{"formula": "gas-phase abstraction Ru(EtCp)2 + H → Ru(cyclo[C(CH2CH2)CHCHCHCH])(EtCp) + H2", "xc": "PW6B95-D3(BJ)//ωB97X-D3(BJ)", "remark": "the same calculation in ωB97M-V missed its lab check on activation energies", "activation enthalpy at 298 K relative to the separated reactants on the doublet surface [kJ/mol]": 26.0}
{"formula": "3C-GaP", "case": "Sb_Ga defect, N_defect = 1e20 cm^-3, charge state +2, free-carrier scattering omitted", "xc": "PBEsol (partly with r2SCAN force constants) + T-matrix and Boltzmann transport", "remark": "the same calculation in r2SCAN missed its lab check on dopants that give free carriers", "average inverse relaxation time for phonon-defect scattering at 0.5 THz (mass term only) [ns⁻¹]": 0.0064, "average inverse relaxation time for phonon-defect scattering at 1 THz (mass term only) [ns⁻¹]": 0.13, "average inverse relaxation time for phonon-defect scattering at 1.5 THz (mass term only) [ns⁻¹]": 1.2, "average inverse relaxation time for phonon-defect scattering at 2 THz (mass term only) [ns⁻¹]": 12, "average inverse relaxation time for phonon-defect scattering at 3 THz (mass term only) [ns⁻¹]": 22}
{"formula": "C2H2* + O* → CHC* + OH* on Mo(110)", "xc": "rev-vdW-DF2", "C-H bond length in the transition state (breaking bond) [Å]": 1.52, "forming H-O bond distance at the TS [Å]": 1.25, "ν‡ (magnitude of the imaginary frequency, fixed slab) [cm-1]": 1583, "net charge on the adsorbate at the saddle point (Bader partitioning) [e]": -2.05, "zero-point energy correction to the forward activation energy [eV]": -0.14}
{"formula": "SiC", "sg": "P6_3mc, #186", "case": "SSSF (2,4) on (0001), 6H polytype, Zhdanov symbol read in the direction of the Si-terminated face", "xc": "PBEsol on r2SCAN geometries", "fault energy per unit area [mJ/m²]": 3.0}
{"formula": "H-covered Ge(110)", "case": "reaction Si2H6(g) + H* → SiH3* + SiH4(g) (exchange with a surface group; the molecule's Si atom gives one of its own H atoms to the leaving group, and takes the surface's) at a surface Ge atom, 1.36 nm² cell", "xc": "RPBE//r2SCAN+rVV10", "remark": "not checked against measurements", "barrier height referenced to the adsorbed state [eV]": 1.71, "apparent activation energy (TS relative to the separated reactants) [eV]": 1.86, "E_a,rev (from adsorbed products) [eV]": 1.83, "overall barrier height, largest energy difference between any state and a later, higher one, counting desorption [eV]": 1.86}
{"formula": "β-Si3N4", "case": "In_Si defect", "xc": "HSE06", "remark": "a lower state may be missing; a further charge may be stable; not checked against measurements", "most positive stable charge state [e]": 0.00}
{"formula": "the gas-phase reaction Al(hfac)3 → Al(hfac)2 + hfac", "case": "hfac: hexafluoroacetylacetonato", "xc": "PBE0-D3(BJ)", "remark": "not checked against measurements", "enthalpy of bond dissociation at 298 K [kJ/mol]": 402.8, "reaction entropy change at 298 K, 1 bar [J/(mol K)]": 227}
{"formula": "bare W(110)", "case": "reaction Zr(NMe2)4 → C8H23N4Zr* + H* (by C-H scission; Zr(NMe2)4 = tetrakis(dimethylamido)zirconium) at a full inhibitor layer of butanethiol (bound by BuSH → C4H9* + S* + ½ H2; 2.7 per nm²), less one molecule per cell,, 1.48 nm² cell, gas at 10 Pa", "xc": "transition-state theory on rev-vdW-DF2//r2SCAN+rVV10", "remark": "not checked against measurements; from a constrained structure, not a true saddle; other bonds change too; the top may be a constrained point on the way into the layer; with estimated vibrations", "base-10 logarithm of the reverse rate coefficient in s⁻¹ at 250 °C": 5.2, "log10 γ (γ = reaction probability per collision) at 250 °C": -3.5}
{"formula": "amorphous InGaZnO4", "case": "O atom (neighbours Zn at 1.97 Å (which has 4 O), Zn at 2.04 Å (3 O), Zn at 2.07 Å (4 O), In at 2.13 Å (5 O); 2.78 Å from the defect) at an O vacancy (charge 0; the missing O was bonded to 1 Ga and 2 Zn; nearest metals Zn at 1.6 Å, Ga at 1.7 Å, Zn at 1.8 Å, Zn at 2.7 Å and Zn at 3.3 Å), spectrum broadened by 1 eV, photon energies calibrated using the experimental ZnO peak", "xc": "LAK with a full core hole on r2SCAN geometries", "remark": "such values missed their lab check; a learned potential made the glass", "energy position of peak 5 of 5 in the O K-edge X-ray absorption near-edge structure [eV]": 545.7}
{"formula": "atomic H adsorbed on hydroxylated monoclinic HfO2(-111), with 2.3 terminal OH, 2.3 bridging OH and 2.3 H2O per nm²", "case": "areal density of adsorbates: 0.76 nm⁻²", "xc": "r2SCAN+rVV10", "net charge of the adsorbed species by Bader partitioning [e]": 0.48, "adsorption-induced vacuum level shift [eV]": 0.12, "absolute Hirshfeld spin moment of the adsorbate [Bohr magnetons]": 0.09}
{"formula": "oxidation of the Si-Si linkage in SiH2F-SiH3 (a molecular model of silicon) in aqueous media with H2O2 as the oxidant", "case": "1 M etchant, +3 explicit H2O, multi-step oxidation", "xc": "PBE0-D3(BJ)/SMD//B3LYP-D4", "remark": "this method missed its lab check", "reactant-complex free energy at 25 °C, referenced to the free reactants [kJ/mol]": 24.8, "Gibbs free energy of the first transition state (Si-O bond formation and 2 H transfers) relative to the separated reactants at 25 °C [kJ/mol]": 43.8, "Gibbs free energy change for forming the intermediate adduct from the separated reactants at 25 °C [kJ/mol]": 37.1, "Gibbs energy of the second transition state relative to the separated reactants (2 Si-O bonds form, Si-Si breaks, O-O breaks and 2 H transfers, 25 °C) [kJ/mol]": 75.2, "Gibbs free energy change from the separated reactants to the product complex at 25 °C [kJ/mol]": -484.8}
{"formula": "Pt(CH2)(CH3)(cod) adsorbed on Si-terminated PtSi(011) (axes b < a < c)", "case": "cod: 1,5-cyclooctadiene", "xc": "rev-vdW-DF2", "nearest-neighbour Pt_ads–Si_surf distance [Å]": 2.31, "nearest-neighbor distance from adsorbate Pt to surface Pt [Å]": 3.00, "nearest-neighbour C_ads–Si_surf distance [Å]": 1.83, "maximum Pt-C bond length within the adsorbate [Å]": 2.29, "largest C-C bond length inside the adsorbate [Å]": 1.59}
{"formula": "HCN_ad → CN_ad + H_ad on Al-terminated γ-TiAl (110)", "xc": "rev-vdW-DF2", "C-H bond length in the transition state (breaking bond) [Å]": 1.52, "ν‡ (magnitude of the imaginary frequency, fixed slab) [cm-1]": 874, "net charge on the adsorbate at the saddle point (Bader partitioning) [e]": -2.45, "zero-point energy correction to the forward activation energy [eV]": -0.14}
{"formula": "gaseous SiH2F(NsBu2)", "case": "name: (di-sec-butylamino)fluorosilane", "xc": "r2SCAN-D4//ωB97X-D3(BJ)", "remark": "not checked against measurements", "vertical ionisation energy (VIE) [eV]": 8.14, "adiabatic ionisation potential (AIP) [eV]": 7.67}
{"formula": "polar orthorhombic (Pca21) Hf0.5Zr0.5O2 with Tb on 12.5% of the cation sites and compensating vacancies on 3.12% of the O sites", "case": "stress-free, one quasi-random Hf14Zr14Tb4O62 cell, single domain, axis 1 the long one and 3 along the polarization as counted from fluorite", "xc": "HSE06", "remark": "not checked against measurements; functionals disagree widely", "piezoelectric coefficient d33 [pm/V]": -0.5, "piezoelectric strain coefficient d33,f of a laterally clamped film, along c [pm/V]": -1.20}
{"formula": "the product complex of the gas-phase silylation Nb(CH3O)5 + Si2H6 → Nb(CH3O)4(SiH3) + SiH3OCH3", "case": "singlet", "xc": "ωB97M-V//ωB97X-D3(BJ)", "remark": "not checked against measurements", "H − H(separated reactants) at 298 K [kJ/mol]": -21.3}